First-principles data

Formula, System, Functional, Remark, Energy of the transition state relative to the gas-phase reactant [eV]
RuO3(ads) → RuO2(ads) + O(ads) on Ru(0001) at a CO precoverage of 7.9 nm⁻², surface cell area 1.02 nm², optB88-vdW//rev-vdW-DF2, the same calculation in rev-vdW-DF2 missed its lab check on clean surfaces' barriers; any barrier to entering the layer is left out; the top lies below the separated reactants or products, -3.77